First-principles data

- MgCoCl4 (P2/m): r2SCAN+U+rVV10 layer height h from lowest to highest nucleus 2.73 angstrom, monolayer strain on release from the crystal 0.0 %, interlayer spacing in the crystal 5.78 angstrom, nearest atom-pair distance across the interlayer gap 3.70 angstrom
- LaErS3 (P2_1/m), (10-3) face, S termination above Er, ErS, LaS and S: DFT (r2SCAN) E_surf 0.70 J/m²